Simulation summary

AlN with dual cation substitution by Be (25%) and Ge (25%) in the layered-hexagonal (h-BN-type) phase, layers held planar, stress-free, one quasi-random Al24Be12Ge12N48 cell
functional: r²SCAN
remark: not checked against measurements
a: 3.172 angstrom
lattice constant c: 4.422 angstrom

clean MgO(100) surface, ordered monolayer of the sulfonic acid C10H5F17O3S (R-SO3H → RSO3* + H*, R = 1H,1H,2H,2H-perfluorodecyl, H* on a surface anion), 3.25 molecules per nm², 2 per cell
functional: rev-vdW-DF2
remark: this kind of calculation missed its lab check; such tilts were far too large
average cant angle of the tails, measured from the surface normal: 34.5 degrees

hexagonal hafnium (Hf) (P6₃/mmc, #194), Rh solute
functional: PBEsol on r2SCAN geometries
remark: the same calculation in r2SCAN missed its lab check on differences between solutes
activation energy for vacancy-mediated diffusion at equilibrium, referenced to the most stable site: 3.02 eV

excess oxygen atom in a-MoN, mean over cells, most stable site half filled in equilibrium with ideal triplet O2 gas
functional: RPBE on rescaled r2SCAN geometries
remark: not checked against measurements; a most stable site has a host atom moved to another place, and a lower one may have been missed; a learned potential made the glass
decadic logarithm of the 25 °C gas pressure in bars: -71.1
decadic logarithm of the 100 °C gas pressure in bars: -54.9

reaction Ru(acac)2(CO)2(g) + 3/2 HCHO(g) → Ru(s) + 3 C2H2(g) + 15/2 CO(g) + 11/2 H2(g), acac: acetylacetonate
functional: rev-vdW-DF2
remark: this method missed its lab check, putting depositions too far uphill
ZPE-uncorrected reaction energy (electronic energies only): 16.23 eV
ΔG_rxn (200 °C, each gas at 1 bar): 5.07 eV
ΔG_rxn (300 °C, each gas at 1 bar): 3.11 eV
ΔG_rxn (400 °C, each gas at 1 bar): 1.16 eV

the aqueous equilibrium [TeO(OH)2(H2O)] + C2H2O4 ⇌ [Te(C2HO4)(OH)3] + H2O, ligand, in any protonation state: oxalate
functional: ωB97M-V/SMD//B3LYP-D4 with no outer waters
remark: not checked against measurements, and ωB97M-V/SMD's mean absolute error on binding constants is 9.3 log units
log K at 25 °C: 5.3
standard molar Gibbs energy of reaction at 25 °C: -30.1 kJ mol⁻¹

amorphous HfF4, top Hf atom (originally bonded to 6 F) carrying 3 NMe2 (the surface has 3 F fewer), 1.39 nm² cell
functional: r2SCAN+rVV10
remark: a state may be metastable; one site of one small amorphous model
Bader charge q of the hafnium atom: 2.55 e
sum of the Bader charges of the ligands: -1.49 e
Δz of the Hf atom (positive outward): 0.23 angstrom
bond length from the Hf atom to its nearest bonded surface atom: 2.20 angstrom
number of surface bonds retained by the Hf atom: 3

bare Rh(111), band of the symmetric In-C stretch of CH3 bonded to In (one mode per cell) at the reacting site after the step InMe3 → InMe2* + Me*, 1.0 nm² cell
functional: PBEsol
remark: the product may have lower forms
⟨d⟩ of the stretching bonds: 2.191 angstrom

Al vacancy in the interfacial region of pseudomorphic Al₀.₅Ga₀.₅N on GaN(0001), 1.0 Å into the Al0.5Ga0.5N from interface 2, the N face, (000-1), of GaN against Al0.5Ga0.5N, at a site bonded to 4 N
functional: r²SCAN
remark: one site in one model; one charge is only metastable; the defect moves or rebonds away from this site; a broken-symmetry spin state; the same calculation in HSE06 missed its lab check
thermodynamic charge transition level ε(+2/+1) referenced to the GaN valence band maximum: -0.29 eV

bulk GaF3 (R-3c), etch reaction GaF3(s) + HBr(g) → GaF2Br(g) + HF(g)
functional: RPBE//r2SCAN+rVV10
remark: only r2SCAN+rVV10 has a lab check's verdict
overall reaction energy, normalised to the number of atoms removed: 0.59 eV

wurtzite gallium nitride (P6₃mc, #186), Be_Ga-Fe_Ga, charge -1, spin 5/2, about C1 symmetry, nucleus: Ga with 4 N at 1.93 to 1.96 Å, 3.22 Å from the atom with the most spin
functional: HSE06
remark: the isotropic part lacks core polarization
gallium-69 contact hyperfine constant: 7.01 MHz
Ga-69 dipolar hyperfine constant A_dip (A∥ = A_iso + 2A_dip): 0.92 MHz

amorphous indium-zinc oxide (1:5 In:Zn), O atom (bonded to 4 Zn; 3.26 Å from the defect) at an O vacancy holding one H (charge +1; as H on metal; the missing O was bonded to 4 Zn; nearest metals Zn at 1.9 Å, Zn at 2.0 Å, Zn at 2.1 Å, Zn at 3.1 Å and Zn at 3.1 Å)
functional: LAK on r2SCAN geometries
remark: such values missed their lab check; a learned potential made the glass
NQCC C_Q for ¹⁷O: -1.30 MHz